Pt2Ge (space group No. 139), (001) surface plane, sites: 2 by RPA, on RPBE's structures -> H adsorption energy (RPA) -0.49 eV, adsorption energy of CO in the random phase approximation -0.76 eV, ΔE_H* − ΔE_CO* at the RPA level 0.27 eV
HfNiH3 (space group No. 63), (021) surface plane, sites: 1 by RPA, on RPBE's structures -> H adsorption energy (RPA) -0.15 eV
IrGe2 (space group No. 142), (001) surface plane by RPA, on RPBE's structures -> H adsorption energy (RPA) 0.06 eV
Co3Ru (space group No. 187), (0001) surface plane, sites: 1 by RPA, on RPBE's structures -> H adsorption energy (RPA) -0.24 eV, adsorption energy of CO in the random phase approximation -1.32 eV, ΔE_H* − ΔE_CO* at the RPA level 1.07 eV
PdCu3 (space group No. 129), (001) surface plane, sites: 1 by RPA, on RPBE's structures -> H adsorption energy (RPA) -0.41 eV
Ti2ZnN (space group No. 164), (0001) surface plane, sites: 1 by RPA, on RPBE's structures -> H adsorption energy (RPA) -0.11 eV
CaNi5 (space group No. 191), (0001) surface plane, sites: 1 by RPA, on RPBE's structures -> H adsorption energy (RPA) -0.71 eV, S adsorption energy (RPA) -2.60 eV, hydrogen adsorption energy minus sulfur adsorption energy within the random-phase approximation (RPA) 1.90 eV
Pt2SnGe (space group Pmmn), (001) surface, sites: 2 by RPA, on RPBE's structures -> H adsorption energy (RPA) 0.17 eV
CsCl-type RhGa, (110) surface plane, sites: 1 by RPA, on RPBE's structures -> H adsorption energy (RPA) -0.19 eV
PtGaSi (space group No. 216), (111) surface plane, sites: 2 by RPA, on RPBE's structures -> H adsorption energy (RPA) -0.35 eV, adsorption energy of CO in the random phase approximation -0.18 eV, ΔE_H* − ΔE_CO* at the RPA level -0.17 eV
TiMo3N3 (space group Pm-3m), (100) surface, sites: 1 by RPA, on RPBE's structures -> H adsorption energy (RPA) -0.49 eV, N adsorption energy (RPA) -1.13 eV, hydrogen adsorption energy minus nitrogen adsorption energy within the random-phase approximation (RPA) 0.64 eV
Ni2B (space group No. 140), (101) surface plane by RPA, on RPBE's structures -> H adsorption energy (RPA) -0.29 eV, adsorption energy of CO in the random phase approximation -1.31 eV, ΔE_H* − ΔE_CO* at the RPA level 1.03 eV
rock-salt HfC (space group Fm-3m), (100) surface, sites: 1 by RPA, on RPBE's structures -> H adsorption energy (RPA) -0.44 eV
CuBeTe2 (space group No. 160), (10-11) surface plane, sites: 1 by RPA, on RPBE's structures -> H adsorption energy (RPA) 0.10 eV
NiIrSb2 (space group Pnnm), (010) surface, sites: 1 by RPA, on RPBE's structures -> H adsorption energy (RPA) -0.46 eV
Pt2GeSi (space group No. 31), (101) surface plane, sites: 2 by RPA, on RPBE's structures -> H adsorption energy (RPA) -0.68 eV, adsorption energy of CO in the random phase approximation -0.21 eV, ΔE_H* − ΔE_CO* at the RPA level -0.48 eV
Ti4N5 (space group No. 87), (001) surface plane, sites: 1 by RPA, on RPBE's structures -> H adsorption energy (RPA) -0.47 eV, Cl adsorption energy (RPA) -0.85 eV, hydrogen adsorption energy minus chlorine adsorption energy within the random-phase approximation (RPA) 0.38 eV
PdPtSi2 (space group No. 11), (011) surface plane, sites: 2 by RPA, on RPBE's structures -> H adsorption energy (RPA) -0.69 eV, adsorption energy of CO in the random phase approximation -0.11 eV, ΔE_H* − ΔE_CO* at the RPA level -0.58 eV
Sc2RuPd (space group Pmma), (001) surface, sites: 2 by RPA, on RPBE's structures -> H adsorption energy (RPA) -0.58 eV, adsorption energy of CO in the random phase approximation -0.88 eV, ΔE_H* − ΔE_CO* at the RPA level 0.30 eV
Hf3C2Sb2 (space group No. 166), (0001) surface plane, sites: 1 by RPA, on RPBE's structures -> H adsorption energy (RPA) 0.91 eV, adsorption energy of OH in the random phase approximation 1.55 eV, ΔE_H* − ΔE_OH* at the RPA level -0.64 eV
TaNb3C4 (space group No. 65), (201) surface plane, sites: 1 by RPA, on RPBE's structures -> H adsorption energy (RPA) 0.14 eV
LiSr2Zn2GaN4 (space group No. 11), (101) surface plane, sites: 1 by the study of adsorption in the RPA (on RPBE's orbitals and r2SCAN's structures) -> H adsorption energy (RPA) -0.47 eV
Fe2Ir3 (space group No. 166), (0001) surface plane by RPA, on RPBE's structures -> H adsorption energy (RPA) -0.45 eV